## melt-quenched amorphous Zr₆₅W₁₄Cu₁₂Si₉
r2SCAN meta-GGA results
remark: a learned potential made the glass
harmonic specific heat at 500 K: 0.257 kJ/(kg K)
harmonic specific heat at 600 K: 0.259 kJ/(kg K)

## glassy Si₀.₆₂B₀.₂₇Ca₀.₁₁O₁.₃N₀.₃
r2SCAN+rVV10 results
remark: a learned potential made the glass
harmonic specific heat at 100 K: 0.267 kJ/(kg K)
harmonic specific heat at 150 K: 0.419 kJ/(kg K)
harmonic specific heat at 200 K: 0.550 kJ/(kg K)
harmonic specific heat at 250 K: 0.661 kJ/(kg K)
harmonic specific heat at 300 K: 0.755 kJ/(kg K)
harmonic specific heat at 400 K: 0.901 kJ/(kg K)

## melt-quenched amorphous Fe₆₇B₁₆Si₁₂Ta₅
r2SCAN meta-GGA results
remark: a learned potential made the glass
harmonic specific heat at 500 K: 0.453 kJ/(kg K)
harmonic specific heat at 600 K: 0.461 kJ/(kg K)

## glassy Al₀.₄₅Y₀.₂₄Si₀.₁₉Hf₀.₁₂O₁.₂₂N₀.₂₉
r2SCAN+rVV10 results
remark: a learned potential made the glass
harmonic specific heat at 500 K: 0.630 kJ/(kg K)
harmonic specific heat at 600 K: 0.661 kJ/(kg K)

## glassy Si₀.₉₃Ba₀.₀₇O₀.₃₂N₁.₀₇
r2SCAN+rVV10 results
remark: a learned potential made the glass
harmonic specific heat at 500 K: 0.829 kJ/(kg K)
harmonic specific heat at 600 K: 0.887 kJ/(kg K)

## amorphous Zr71Au19Cu10
r2SCAN meta-GGA results
remark: a learned potential made the glass
harmonic specific heat at 500 K: 0.227 kJ/(kg K)
harmonic specific heat at 600 K: 0.228 kJ/(kg K)

## glassy B₀.₄₆N₀.₂₇H₀.₂₇ (mass density 2.363 g cm⁻³)
r2SCAN+rVV10 results
remark: a learned potential made the glass; the glass is under strong stress
harmonic specific heat at 500 K: 1.63 kJ/(kg K)
harmonic specific heat at 600 K: 1.84 kJ/(kg K)

## glassy S₆₂Ga₂₀Ge₁₈
r2SCAN+rVV10 results
remark: a learned potential made the glass
harmonic specific heat at 100 K: 0.271 kJ/(kg K)
harmonic specific heat at 150 K: 0.361 kJ/(kg K)
harmonic specific heat at 200 K: 0.417 kJ/(kg K)
harmonic specific heat at 250 K: 0.451 kJ/(kg K)
harmonic specific heat at 300 K: 0.473 kJ/(kg K)
harmonic specific heat at 400 K: 0.497 kJ/(kg K)

## glassy Sb₄₂Se₃₆Ge₂₂
r2SCAN+rVV10 results
remark: a learned potential made the glass
harmonic specific heat at 100 K: 0.196 kJ/(kg K)
harmonic specific heat at 150 K: 0.226 kJ/(kg K)
harmonic specific heat at 200 K: 0.240 kJ/(kg K)
harmonic specific heat at 250 K: 0.247 kJ/(kg K)
harmonic specific heat at 300 K: 0.251 kJ/(kg K)
harmonic specific heat at 400 K: 0.255 kJ/(kg K)

## glassy S₃₆Sb₃₃Te₃₁
r2SCAN+rVV10 results
remark: a learned potential made the glass
harmonic specific heat at 500 K: 0.268 kJ/(kg K)
harmonic specific heat at 600 K: 0.270 kJ/(kg K)

## amorphous Fe81P19
r2SCAN meta-GGA results
remark: a learned potential made the glass
harmonic specific heat at 500 K: 0.471 kJ/(kg K)
harmonic specific heat at 600 K: 0.476 kJ/(kg K)

## melt-quenched amorphous B₃₀Ni₇₀
r2SCAN meta-GGA results
remark: a learned potential made the glass
harmonic specific heat at 100 K: 0.225 kJ/(kg K)
harmonic specific heat at 150 K: 0.326 kJ/(kg K)
harmonic specific heat at 200 K: 0.393 kJ/(kg K)
harmonic specific heat at 250 K: 0.437 kJ/(kg K)
harmonic specific heat at 300 K: 0.467 kJ/(kg K)
harmonic specific heat at 400 K: 0.504 kJ/(kg K)